Calculations on Co3RhAs4 [Pm] with r2SCAN meta-GGA yield an electrons per atom (filled shells, Co 3d) of 8.0, a band centre from the Fermi level (filled shells, Co 3d) of -2.13 eV, an electrons per atom (filled shells, Rh 4d) of 8.2, a band centre from the Fermi level (filled shells, Rh 4d) of -3.45 eV, an electrons per atom (filled shells, As 4s) of 1.7 and a band centre from the Fermi level (filled shells, As 4s) of -12.16 eV.